When orthorhombic Ce2Se6Tl in Immm is calculated with r2SCAN+rVV10, the V/N is 28 Å³/atom.

When triclinic B4Ir4Pd in P-1 is calculated with r2SCAN, the volume-specific absorption cross-section σ_abs/V of a small sphere in H₂O (400–700 nm) is 14 μm²/μm³ and the volume-specific absorption cross-section σ_abs/V of a small sphere in H₂O (700–1350 nm) is 6.0 μm²/μm³.

We ran r2SCAN on trigonal AlCu4SiSr2 in P-3m1 and found that its N_4d(EF) of Sr in states/(eV·Sr atom) is 0.42, its N_3d(EF) of Cu in states/(eV·Cu atom) is 0.083, its N_3p(EF) of Al in states/(eV·Al atom) is 0.65 and its N_3p(EF) of Si in states/(eV·Si atom) is 0.23.

When Ti4Ga2AlGe5 in I-4m2 is calculated with r2SCAN, the shear modulus G is 85.0 GPa, the elastic modulus is 205 GPa, the Poisson's ratio is 0.21, the ρ is 6.27 g/cm³, the B is 116 GPa and the universal anisotropy index (5G_V/GR + KV/KR − 6) is 0.34.